Computed values

According to DFT (LDA), Pca2₁ ZrO2 with 6.25% Y on cation sites, compensated by vacancies on 1.56% of O sites ((111) film at -2% biaxial strain, one quasi-random Zr30Y2O63 cell, uniform polarization reversal through the tetragonal structure) (remark: the same calculation in r2SCAN+rVV10 missed its lab check; real films switch at far lower fields) has an intrinsic coercive field from the path's steepest slope (forward) of 10.5 MV/cm and an intrinsic coercive field from the path's steepest slope (backward) of 8.6 MV/cm. At the r2SCAN+rVV10 level, Ca-Zr co-doped wurtzite Al0.75Sc0.25N with 2.08% Ca and 2.08% Zr on the cation sites (stress-free, one quasi-random Al34Sc12ZrCaN48 cell, uniform polarization reversal through the layered hexagonal structure) (remark: this method missed its lab check; real films switch at far lower fields) shows an intrinsic coercive field from the path's steepest slope (forward) of 17.0 MV/cm and an intrinsic coercive field from the path's steepest slope (backward) of 15.8 MV/cm.